First-principles data

1. gaseous Pt(NH2)F5: PW6B95-D3(BJ)//ωB97X-D3(BJ) (remark: the singlet is spin-contaminated, so the true gap may be twice this; strong spin-orbit coupling is left out) energy of the singlet relative to the triplet 4.5 kJ/mol
2. CH3CH(CH3)OH* dissociation to CH3C(CH3)OH* + H* on PF3/Ir(111) with 2.9 PF3 species/nm², 1.03 nm² cell: rev-vdW-DF2 (remark: this method missed its lab check on clean surfaces' barriers; any barrier to entering the layer is left out) energy of the transition state relative to the gas-phase reactant -0.19 eV
3. interstitial C at the coincidence interface of Si-terminated CoSi2(111) with N-terminated wurtzite AlN(000-1), one solute atom per 1.10 nm², matched at 9:13 surface cells, rotated by 13.9°, AlN strained by 0.7% and 0.7%: DFT-r2SCAN (remark: this method missed its lab check; an idealized interface, with no sites tried inside the AlN; it's nearly two separate defects in one place; on the faces it's nearly two separate defects; the conductor would break within itself first) Rice-Wang change in the work of separation per solute atom (negative if embrittling) (solute on the CoSi2 fracture surface) 0.68 eV, change in the work of separation per area (solute on the CoSi2 fracture surface) 0.10 J/m²
4. reaction Ta((CH3)3CN)(HN(CH3)2)(N(CH3)2)(NH2)* → Ta((CH3)3CN)(N(CH3)2)(NH2)* + HN(CH3)2* on N-terminated ε-TaN(10-11): optB88-vdW//rev-vdW-DF2 (remark: this method puts whole depositions too far uphill) reaction energy (each species adsorbed separately) -1.23 eV